Calculated properties

## ZrGa2Al (P4/mmm)
DFT-HSE06 results
calculated band-gap energy: 0.0 eV

## ordered In$_{0.375}$Ga$_{0.625}$Se$_{0.625}$S$_{0.375}$ (P3m1), at 1 GPa
HSE06+D3(BJ) results
calculated band-gap energy: 1.6 eV

## FrCsAt$_{2}$ (P4/mmm), -1.6% biaxial strain in the (001) plane
DFT-HSE06 results
calculated band-gap energy: 3.6 eV

## Pt$_{2}$Pd$_{2}$Ag (C2/m)
GAM results
calculated band-gap energy: 0.0 eV